crystal, system, functional, remark, result
interstitial O near the interface of SiO2 with the ±c faces of 4H-SiC, "4.9 Å into the 4H-SiC from interface 2, the C face, (000-1), of 4H-SiC against SiO2, bonded to 1 C + 2 Si at charge +2, bonded to 3 Si at charge -2", HSE06, one site in one model; this method missed its lab check, "isotropic Si-29 hyperfine coupling constant of the atom with the largest spin density, charge state -1 -79.7 MHz"
P_Si + H near the SiO2/Si(001) interface, 2.7 Å into the Si from interface 1, HSE06, one site in one model; its depth differs with its charge; this method missed its lab check, "isotropic Si-29 hyperfine coupling constant of the atom with the largest spin density, charge state +1 -395.4 MHz"
near-interfacial Na_i defect in a SiO2/Si3N4 stack, "4.4 Å into the amorphous Si3N4 from interface 2, bonded to 4 N at charge +1, bonded to 4 N at charge -1", HSE06, one site in one model; this method missed its lab check, "isotropic Si-29 hyperfine coupling constant of the atom with the largest spin density, charge state 0 -306.5 MHz"
interstitial oxygen near the interface of a HfO2/SiO2 stack on Si0.75Ge0.25(001) strained to the Si lattice, "0.9 Å into the amorphous SiO2 from interface 1, the upper (001) face of Si0.75Ge0.25 against SiO2, bonded to 2 Si at charge 0, bonded to 2 Si at charge -2", HSE06, one site in one model; its rebonding leaves an atom further out short of a bond; the defect moves or rebonds away from this site; this method missed its lab check, "isotropic Si-29 hyperfine coupling constant of the atom with the largest spin density, charge state -1 -276.8 MHz"